Q: What does PET-OMat-S (machine-learned potential) give for the (010) HfZrSi2 surface in No. 11 (7.6 Å thin film)?
A: The surface energy σ is 1.82 J/m2.

Q: What does RPBE give for the (110) B2 CsCl surface (11.2 Å thin film) (remark: doubtful: it includes the strain energy of another functional's geometry)?
A: The surface energy σ is 0.07 J/m2.

Task: estimate the PET-OMat-S (machine-learned potential) result for the (11-20) surface of L11 CoPt in R-3m (6.8 Å film).
Answer: surface energy σ 2.18 J/m2

Q: What does PW91 give for the (11-20) surface of Hg2SSe in P3m1 (4.3 Å film) (remark: doubtful: it includes the strain energy of another functional's geometry)?
A: The surface energy σ is 0.09 J/m2.

Task: estimate the DFT (PBE) result for the (010) TiTaSi4 surface in No. 11 (5.4 Å thin film).
Answer: surface energy σ 1.50 J/m2

Q: What does MACE-MPA-0 (machine-learned potential) give for the (11-20) surface of Al3P2As in P3m1 (9.8 Å film)?
A: The surface energy σ is 0.77 J/m2.

Q: What does WC give for the (110) B2 CoSi surface (11.7 Å thin film) (remark: doubtful: it includes the strain energy of another functional's geometry)?
A: The surface energy σ is 1.05 J/m2.

Q: What does PET-OMat-S (machine-learned potential) give for the (110) Ti2PtAu surface in No. 123 (6.0 Å thin film)?
A: The surface energy σ is 1.68 J/m2.